First-principles data

compound & symmetry & case & theory & remark & result \\
\hline
amorphous Ga-Zn oxide (Ga:Zn = 1:5) & - & Zn atom (bonded to 4 O; 2.96 Å from the defect) at interstitial H (charge +1; as a hydroxyl; nearest metals Zn at 2.6 Å, Zn at 2.7 Å, Zn at 2.8 Å, Zn at 3.0 Å and Zn at 3.0 Å) & LAK on r²SCAN geometries & such values missed their lab check; a learned potential made the glass; includes a lasting rearrangement of the glass & electric quadrupole interaction constant C_Q(⁶⁷Zn) 19.1 MHz \\
amorphous oxide of In and Ga in the atomic ratio 1:2 & - & In atom (bonded to 6 O at 2.12 to 2.28 Å), defect-free, quenched sample 1 & r2SCAN & such values missed their lab check, which had only other elements; a learned potential made the glass & nuclear quadrupole interaction constant C_Q(¹¹⁵In) 156 MHz; quadrupolar asymmetry 0.50 \\
diffusion of the Ru vacancy along the Σ7 (321)[-111] symmetric tilt grain boundary in CsCl-type RuAl & - & - & RPBE & not checked against measurements & migration barrier along [$\bar{1}$11] 1.99 eV; migration barrier along [1$\bar{4}$5] 1.99 eV; minimum migration barrier over directions, relative to the bulk value 0.03 eV; migration barrier in the easiest direction minus the bulk's, plus the segregation energy -0.87 eV \\
monoclinic HfO2 & P21/c & Ru on Hf's site, net spin 1 μB at charge -3 and 0 μB at charge -4, in a metastable form at charge -3 & HISS & one charge is never the lowest (negative U); a lower electronic state was found; the carrier changes its orbital on the way; one vibration describes it poorly; such barriers missed their lab check, and real ones can be far lower & classical barrier for electron capture at charge state -3 (configuration-coordinate diagram) 0.33 eV; electron capture barrier from Marcus theory (initial charge state -3) 0.14 eV \\